First-principles data

1. low quartz (silica), Cu_Si center, lowest formation energy configuration for each q: HSE06 (remark: the supercell may bias an open shell's anisotropy; not checked against measurements) variation in defect formation energy with Fermi level at the top of the valence band, charge state -1, isotropic volume change of -1.5% 24 meV, variation in defect formation energy with Fermi level at the top of the valence band, charge state -1, isotropic volume change of +1.5% -24 meV, change in defect formation energy at -2% biaxial strain in the (001) plane for charge state -1, with the Fermi level at the VBM 94 meV, change in defect formation energy at +2% biaxial strain in the (001) plane for charge state -1, with the Fermi level at the VBM -114 meV, change in defect formation energy at -1% strain under uniaxial stress along [100] for charge state -1, most favorable orientation, Fermi level at the VBM 6 meV, change in defect formation energy at +1% strain under uniaxial stress along [100] for charge state -1, most favorable orientation, Fermi level at the VBM -49 meV
2. reaction of adsorbed N2H4 with adsorbed Cl to give adsorbed NH2NH and adsorbed HCl on Rh(111) pre-covered with 4.0 Cl atoms per nm², lateral cell area: 1.01 nm²: harmonic transition-state theory on optB88-vdW//rev-vdW-DF2 (remark: the same calculation in rev-vdW-DF2 missed its lab check on clean surfaces' barriers; an adsorbed state may be short-lived) log₁₀(k_−1/s⁻¹), reverse step, per site with θ = 1 for each reacting adsorbate, T = 300 °C 11.1
3. a-In–Ga–Zn–O with cation ratio In:Ga:Zn = 3:1:1, In atom (with a share of the trapped electrons; neighbours O at 2.24, 2.31, 2.34, 2.36 and 2.47 Å; nearest metal Zn at 3.04 Å; 3.02 Å from the defect) at interstitial H (charge -1; as a hydroxyl; nearest metals In at 2.7 Å, In at 2.7 Å, In at 3.0 Å, In at 3.3 Å and In at 3.5 Å): LAK ΔSCF on r²SCAN geometries (remark: not checked against measurements; a learned potential made the glass; it may ionize in a larger cell; metals trap two of the electrons, and in HSE06 such forms are almost never as stable as charge +1; without the cell's charged background, about 0.2 eV higher per unit of positive charge) In 3d core-level binding energy shift relative to the In average in the defect-free film -1.00 eV
4. 4-formula-unit SrTiO3 perovskite supercell with 1 Ba substituted for Sr, (001) film at +2% biaxial strain, space group Pm, pseudocubic axes a ≤ b, single domain at 0 K and fixed strain: PBEsol (remark: the same calculation in r2SCAN+rVV10 missed its lab check; functionals give different space groups; for one orientation of the dopants; the cell is polar, so this may be a frozen ferroelectric's response; omits the quantum motion that keeps real SrTiO3 non-polar) large-signal εr (E ⊥ film plane, ±1 MV/cm) 96.8, electric-field-induced polarisation normal to the film plane at 1 MV/cm 8.48 μC cm⁻², energy stored per unit volume at a through-thickness field of 1 MV/cm 4.05 J/cm³
5. gas-phase dissociative electron attachment e⁻ + allyl → C2H3⁻ + CH2, parent molecule: allyl radical: PBE0-D3(BJ)//ωB97X-D3(BJ) (remark: not checked against measurements) minimum energy thermochemically required for the reaction at 0 K 4.81 eV
6. freestanding HfO2 membrane with (111) faces and 5 cation layers, derived from the monoclinic P21/c polymorph, clean surface, 1×2 supercell: one-shot HSE06 on r²SCAN+rVV10 orbitals and geometries (remark: not checked against measurements; the k-mesh can miss a band edge) mean ionization potential (IP) of the top and bottom surfaces 7.93 eV, Eea averaged over the two sides 2.17 eV, calculated bandgap (counting any surface states) 5.76 eV
7. freestanding GaN thin film with (100) surfaces and 5 cation layers derived from the Fm-3m rocksalt structure, unpassivated: r²SCAN+rVV10 (remark: not checked against measurements) cation layer 1–2 spacing (surface layer = 1, avg. of both sides) 2.054 Å, cation layer 2–3 spacing (surface layer = 1, avg. of both sides) 2.116 Å
8. CH3CH2CH2CH* -> CH3CH2CH2C* + H* on γ-TiAl(110) with Al termination: optB88-vdW//rev-vdW-DF2 (remark: not checked against measurements) ΔE of reaction with adsorbates at infinite separation -0.41 eV
9. gaseous InMe3(SMe2), name: (dimethyl sulfide)trimethylindium: ωB97M-V//ωB97X-D3(BJ) (remark: not checked against measurements; the ion is at best metastable) negative-ion vertical detachment energy (ion made up of loosely held fragments) 1.13 eV
10. single ruthenium adatom on Mo(110) whose surface layer is a quarter Mg: r²SCAN+rVV10 (remark: the added element's arrangement is assumed) closest Mo separation at the energetically most favourable adsorption site 2.41 Å, height above the topmost atom of the clean surface at the most stable adsorption site 1.13 Å, Bader charge at the most stable site -0.92 e, adatom spin moment magnitude (Hirshfeld) at the preferred adsorption site 0.00 Bohr magnetons
11. the gas-phase reaction MoOCl4 + Si(OCH3)(OSiH3)3 → MoO(CH3O)Cl3 + SiCl(OSiH3)3, second reactant: a molecular model of a methoxy group; surface modeled: silica: transition-state theory with Eckart tunneling on ωB97M-V//ωB97X-D3(BJ) (remark: not checked against measurements) log10(k∞/k_coll) at 100 °C -14.3, log10(k∞/k_coll) at 200 °C -13.0, log10(k∞/k_coll) at 300 °C -12.0, log10(k∞/k_coll) at 400 °C -11.3
12. the reaction CHCHCHCHCHO* + O* → CHCHCCHCHO* + OH* on Cu(111): r²SCAN+rVV10//rev-vdW-DF2 (remark: not checked against measurements) ΔE of reaction with adsorbates at infinite separation -0.18 eV
13. C_Si in CoSi2(111) (Si-terminated, top-plane site): RPBE on rescaled rev-vdW-DF2 geometries (remark: the same calculation in rev-vdW-DF2 missed its lab check on pure metals; the thin clean slab is slightly more stable with its upper planes slid) C-on-Si formation energy E_form (chemical potentials: gas-phase CH4 − 2 H2 for C, elemental solid for Si) 3.86 eV
14. Si(100)-(2×1) with two H per dimer, one on each dimer atom, reaction Si-H* + HfCpCl3 → Si-Cl* + HfH(C5H5)Cl2 (HfCpCl3 = trichloro(cyclopentadienyl)hafnium), slab cell with a surface area of 1.18 nm²: rev-vdW-DF2//r²SCAN+rVV10 (remark: r2SCAN+rVV10 missed its lab check on barriers) energy barrier with respect to the adsorbed state 1.14 eV, energy of the transition state with respect to the separated reactants 0.68 eV
15. aqueous cleavage of the Si-H bond of Si(SiH3)3-H (a cluster model of silicon) by OH⁻ with N(CH3)4⁺, reactants plus 3 explicit H2O, preformed etchant complex conc. 1 M, associative mechanism: LC-ωPBE-D3(BJ)/SMD//B3LYP-D4 (remark: this method missed its lab check; the change with temperature is unreliable) common logarithm of the transition-state theory (TST) rate per bond per second with 1 molar pre-associated etchant at 80 °C -0.5
16. zinc-blende SiGe (F-43m), B on Ge's site next to a vacancy of Si, an ordered alloy, charge 0, spin 1/2, about Cs symmetry, nucleus: Ge with 3 Si at 2.39 to 2.40 Å, with the most spin: HSE06 (remark: the isotropic part lacks core polarization) ⁷³Ge isotropic HF parameter a -155 MHz, ⁷³Ge axial hyperfine parameter b (defined by A∥ = a + 2b) -21.2 MHz